Simulation summary

Crystal & Space group & System & Method & Remark & Change in defect formation energy at -1.5% volumetric strain under hydrostatic deformation, charge state -1, Fermi level at the VBM [meV] & Change in defect formation energy at +1.5% volumetric strain under hydrostatic deformation, charge state -1, Fermi level at the VBM [meV] & Change in defect formation energy at -2% biaxial strain in the (001) plane for charge state -1, with the Fermi level at the VBM [meV] & Change in defect formation energy at +2% biaxial strain in the (001) plane for charge state -1, with the Fermi level at the VBM [meV] & Change in defect formation energy at -1% strain under uniaxial stress along [100], charge state -1, Fermi level at the VBM [meV] & Change in defect formation energy at +1% strain under uniaxial stress along [100], charge state -1, Fermi level at the VBM [meV] \\
\hline
α-Al2O3 & R-3c & Ga on Al's site next to Hf on Al's site, in its lowest form at each charge & HSE06 & not checked against measurements & 531 & -518 & 1221 & -1403 & 209 & -251 \\